DFT results

Q: What does r²SCAN+rVV10 give for Li₂Mn₃Te₄ (C2/m, no. 12)?
A: The ΔE_f is -0.7 eV/atom.

In experiments on ZrS2 (hexagonal, P-3m1), the formation enthalpy is -577.4 kJ/mol, or -1.995 eV/atom (298 K).
Task: estimate the PBE result for ZrS₂ (P6₃mc, no. 186).
Answer: ΔE_f -1.6 eV/atom

Q: What does PBE give for ErIr₄B₄ (P4₂/nmc, no. 137)?
A: The ΔE_f is -0.5 eV/atom.

Q: What does HSE06 give for HfW2O8 (C2/m)?
A: The ΔE_f is -2.5 eV/atom.